Calculated properties

According to r²SCAN+U, Ag2EuSiS4 [#23] has an average spin moment per Eu atom including induced moments of 6.99 Bohr magnetons.

According to r²SCAN+rVV10, SnRb2Cl6 [#225] has an electron density-of-states effective mass of 0.48 m_e, a conduction-band effective DOS at 300 K of 8.5e+18 cm^-3, an energy distance from the lowest conduction band to the next of 3.53 eV, a mh of 2.0 m_e, a mdh* of 7.6 m_e and a NV (300 K) of 5.3e+20 cm^-3.

At the r²SCAN level, BeFeSi [#107] shows a zz component of the Si electric-field-gradient tensor in its principal axis system of -3.72 ×10²¹ V/m² and a Si quadrupolar asymmetry parameter ηQ of 0.00.

At the r²SCAN level, Rh3Ti [#194] shows a ratio of absorption cross-section to particle volume for a small sphere suspended in water at wavelengths of 400 to 700 nm of 5.5 μm²/μm³ and a ratio of absorption cross-section to particle volume for a small sphere suspended in water at wavelengths of 700 to 1350 nm of 3.2 μm²/μm³.